First-principles data

- Ba2SrPuO6 [P2_1/c]: r²SCAN+U Pu-site μ_spin magnitude (incl. SOC) 1.94 μB
- ZnGa2Al2 [Ibam]: r2SCAN Bader volume averaged over Zn sites 17.2 Å³, Bader volume averaged over Ga sites 22.0 Å³, Bader volume averaged over Al sites 13.7 Å³